DFT results

Hf diffusing along the (10-11)[1-210] STGB of hcp Ru by RPBE (remark: the same calculation in r2SCAN missed its lab check) => E_m of the Hf–vacancy complex on Ru sites, ∥ [1-210] 1.92 eV, E_m of the Hf–vacancy complex on Ru sites, ∥ [10-1-2] 2.70 eV